dried amorphous SiO2, with strained, exposed Si and 1.4 free OH per nm², C atom (in CO; bonded to O, and to O and Si of the surface) of reacted CO (inserted into a surface Si-O bond), coverage 0.69 per nm²; PBEsol ΔSCF on r²SCAN+rVV10 geometries (remark: its lab check passed, but had no case like this; one small patch, and a learned potential made the glass; the surface is metastable, as it has a lower form; other products may be lower; less sure, as electrons probably drifted into a level that the hole pulls down); C 1s core ionization energy (relative to the vacuum level of the surface with no adsorbate, calibrated using one experimental peak) 294.34 eV